First-principles data

crystal & space group & theory & color coordinate L* & a* value & CIELAB yellow-blue coordinate b* & CIE 1976 a,b chroma \\
\hline
Ti5VPd4 & P4/mmm & DFT (r2SCAN) & 77 & 3 & 6 & 6 \\